First-principles data

We ran AM05 on HfGeO4 (Pmn21) and found that its effective mass of electrons is 0.39 mₑ. When ScBi3Se2Te4 (Pm, monoclinic) is calculated with rVV10, the effective mass of electrons is 0.30 mₑ. When Ca2AuO2Br (R-3m, rhombohedral) is calculated with DFT-PBEsol, the effective mass of electrons is 0.52 mₑ. We ran DFT-PBEsol on Ba2Al3InO8 (barium aluminum indium oxide) (P3, trigonal) and found that its effective mass of electrons is 0.46 mₑ. When Rb2LuGaBr5Cl (P1) is calculated with DFT-HSE06 (remark: doubtful), the effective mass of electrons is 0.63 mₑ. We ran DFT-PBEsol on Zr4Pt3NiGe4 (zirconium platinum nickel germanide) (R3m, rhombohedral) and found that its effective mass of electrons is 1.25 mₑ. When intermetallic MgTiRhAl (F-43m, cubic) is calculated with DFT-PBEsol, the effective mass of electrons is 1.33 mₑ. We ran BEEF-vdW on Al3BP3N (Pmm2, orthorhombic) and found that its effective mass of electrons is 0.64 mₑ. We ran DFT-HSE06 on Be2Zn3S2Se3 (R3m, rhombohedral) and found that its effective mass of electrons is 0.22 mₑ. We ran PBEsol+D3 on Mg2Cd2S3Se (P3m1, trigonal) and found that its effective mass of electrons is 0.17 mₑ. We ran EV93 on InSbGeS4 (R3m) and found that its effective mass of electrons is 0.47 mₑ. We ran HLE17 on In4TeSeS2 (Cm, monoclinic) and found that its effective mass of electrons is 0.18 mₑ. We ran DFT-HSE06 on LiSc2O3H (Immm, orthorhombic) and found that its effective mass of electrons is 0.72 mₑ. We ran DFT-r2SCAN on Y3Sc2Ga2N7 (yttrium scandium gallium nitride) (I4/mmm, tetragonal) and found that its effective mass of electrons is 0.25 mₑ. We ran DFT-PBEsol on BeCd2STe2 (I-4m2) and found that its effective mass of electrons is 0.13 mₑ. We ran TASK on InAl3P2Sb2 (Cmm2, orthorhombic) and found that its effective mass of electrons is 0.25 mₑ. We ran PBEsol+D3(BJ) on CsLiCdSe2 (I-4m2) and found that its effective mass of electrons is 0.18 mₑ. When Pb4CdSTe4 (R3m, rhombohedral) is calculated with r²SCAN+rVV10 (remark: doubtful), the effective mass of electrons is 0.16 mₑ. We ran BEEF-vdW on Mg4ZnS2TeSe2 (Cm) and found that its effective mass of electrons is 0.21 mₑ. We ran PBEsol+U on CuMn2InS4 (copper manganese indium sulfide) (I-42m, tetragonal) and found that its effective mass of electrons is 0.24 mₑ. We ran DFT (LDA) on Sr3Sc2Li2O5Se2 (I4/mmm, tetragonal) and found that its effective mass of electrons is 0.44 mₑ. When InAt3 (C2/m, monoclinic) is calculated with vdW-DF-cx, the effective mass of electrons is 0.13 mₑ. We ran DFT-PBEsol on Cs2K2Mg4SbP3 (I4mm, tetragonal) and found that its effective mass of electrons is 0.19 mₑ. When Rb4H2O2BrCl (Pm, monoclinic) is calculated with EV93, the effective mass of electrons is 0.45 mₑ.